Relaxed structures from a DFT study of the aqueous cleavage of the Si-N bond of SiF3-NHSiH3 (a cluster model of silicon nitride) by HF; 1 further explicit water

They can include metastable forms and fragments. Learned potentials proposed many of the starting structures.

The reactants' complex (4 F, 7 H, 1 N, 1 O and 2 Si atoms, singlet), relaxed in B3LYP-D4 in a continuum of water:
15
pbc="F F F"
F 1.021 -2.024 -0.047
Si 0.781 -0.748 -0.971
F 0.839 -1.239 -2.484
F 2.099 0.129 -0.767
N -0.651 0.028 -0.637
Si -1.846 0.748 -1.692
F -0.783 0.223 2.302
O 1.625 0.013 2.734
H -0.843 0.135 0.371
H -3.143 0.04 -1.568
H -1.338 0.637 -3.077
H -2.044 2.171 -1.329
H 0.196 0.137 2.481
H 1.951 -0.873 2.506
H 2.138 0.623 2.177

The products' complex (4 F, 7 H, 1 N, 1 O and 2 Si atoms, singlet), relaxed in B3LYP-D4 in a continuum of water:
15
pbc="F F F"
F -0.345 -1.251 2.614
Si -1.044 0.039 1.893
F -2.676 0.105 1.953
F -1.138 -0.828 0.441
N 0.62 0.642 -1.511
Si 0.895 -1.166 -1.712
F -0.953 0.905 3.342
O -0.139 1.186 1.087
H -0.097 1.005 -2.155
H 1.821 -1.266 -2.857
H 1.517 -1.627 -0.461
H -0.411 -1.77 -2.014
H 1.473 1.187 -1.699
H 0.311 0.896 -0.533
H 0.167 1.941 1.611

An intermediate (4 F, 7 H, 1 N, 1 O and 2 Si atoms, singlet), relaxed in B3LYP-D4 in a continuum of water:
15
pbc="F F F"
F -1.905 2.16 0.707
Si -0.981 0.861 0.19
F -0.985 1.401 -1.352
F -2.203 -0.187 0.464
N 0.288 1.15 1.294
Si 1.782 0.296 1.521
F -0.039 -0.551 -0.414
O -0.606 -2.056 -2.256
H 0.147 1.951 1.907
H 2.502 0.995 2.617
H 1.585 -1.119 1.923
H 2.645 0.312 0.313
H -0.381 -1.397 -1.479
H -1.579 -2.132 -2.337
H -0.271 -1.685 -3.097

An intermediate (4 F, 7 H, 1 N, 1 O and 2 Si atoms, singlet), relaxed in B3LYP-D4 in a continuum of water:
15
pbc="F F F"
F 0.283 -2.169 -0.832
Si -0.296 -0.616 -1.043
F -1.899 -1.025 -0.912
F -0.583 1.034 -1.14
N -0.188 -0.419 0.895
Si -0.589 1.192 1.625
F -0.238 -0.755 -2.702
O 1.586 -0.093 -1.04
H 0.754 -0.701 1.198
H -0.507 1.006 3.091
H 0.425 2.161 1.176
H -1.964 1.545 1.23
H 1.8 0.741 -1.494
H 2.22 -0.763 -1.349
H -0.803 -1.138 1.297

An intermediate (4 F, 7 H, 1 N, 1 O and 2 Si atoms, singlet), relaxed in B3LYP-D4 in a continuum of water:
15
pbc="F F F"
F 2.005 0.497 -2.675
Si 1.197 0.054 -1.3
F 1.64 -1.499 -1.464
F -0.22 0.576 -1.906
N 0.225 -0.445 0.288
Si -1.304 -1.407 0.103
F 2.108 1.025 -0.374
O -0.534 2.054 1.442
H 0.872 -0.937 0.919
H -1.483 -2.182 1.347
H -2.392 -0.431 -0.088
H -1.146 -2.294 -1.065
H -1.167 1.997 2.175
H -0.017 0.44 0.792
H 0.216 2.55 1.806
